First-principles data

At the MACE-MPA-0 (machine-learned potential) level, the (11-20) surface of TiSiC2 (space group P63mc) (8.0 Å film) shows a specific surface energy of 1.83 J/m^2.
According to GGA-PBEsol, a (11$\bar{2}$0)-oriented surface of rhombohedral AlGa$_{2}$In$_{2}$P$_{5}$ (space group R3m) (film thickness 4.0 Å) has a specific surface energy of 0.62 J/m^2.
At the SevenNet-l3i5 (machine-learned potential) level, a (110)-oriented surface of tetragonal PdCoFe$_{2}$ (space group P4/mmm) (film thickness 5.8 Å) shows a specific surface energy of 2.67 J/m^2.
At the GGA-PBEsol level, a (010)-oriented surface of orthorhombic AlGaInAs$_{3}$ (space group Imm2) (film thickness 4.2 Å) (remark: doubtful: it includes the strain energy of another functional's geometry) shows a specific surface energy of 0.55 J/m^2.
At the GGA-PBEsol level, a (110)-oriented surface of tetragonal AlCoRhTi (space group P4mm) (film thickness 4.2 Å) shows a specific surface energy of 1.98 J/m^2.
According to GGA-PBE, a (100)-oriented surface of monoclinic CoMo$_{2}$S$_{4}$ (space group C2/m) (film thickness 11.0 Å) (remark: doubtful: it includes the strain energy of another functional's geometry) has a specific surface energy of 2.29 J/m^2.
According to SevenNet-l3i5 (machine-learned potential), a (110)-oriented surface of orthorhombic NiPdSi$_{2}$ (space group Pmm2) (film thickness 6.8 Å) has a specific surface energy of 0.83 J/m^2.
At the PET-OMAD-S (machine-learned potential) level, the (11-20) surface of TaS (space group P-6m2) (6.5 Å film) shows a specific surface energy of 1.24 J/m^2.
At the GGA-PBE level, a (100)-oriented surface of orthorhombic Ti$_{2}$ZrO (space group Cmmm) (film thickness 4.7 Å) shows a specific surface energy of 1.74 J/m^2.
According to GGA-PBEsol, the (311) surface of PdAl2 (space group Fm-3m) (5.3 Å film) has a specific surface energy of 1.71 J/m^2.
At the GGA-PBE level, a (10$\bar{1}$0)-oriented surface of hexagonal CuBa (space group P6$_{3}$/mmc) (film thickness 11.7 Å) shows a specific surface energy of 0.56 J/m^2.
According to r²SCAN, a (100)-oriented surface of orthorhombic MoTi (space group Cmmm) (film thickness 7.9 Å) (remark: doubtful: it includes the strain energy of another functional's geometry) has a specific surface energy of 2.59 J/m^2.